Computed values

(101)-oriented α-cristobalite SiO<sub>2</sub> with a single-silanol surface concentration of 4.9 × 10¹⁴ cm⁻², O atom (in a molecule with no bond to the surface; bonded to H and C; accepting 2 H bonds from O, donating an H bond to O) of intact adsorbed iPrOH, surface coverage 0.61 nm⁻² by r2SCAN+rVV10 -> length of the O–H bond 0.98 angstrom, length of the O–C bond 1.45 angstrom, shortest d(H···A) of the accepted O–H···A hydrogen bonds 1.75 angstrom, H-bond distance between its own H and the accepting O atom 1.82 angstrom, height h above the top non-H atom of the adsorbate-free slab 1.0 angstrom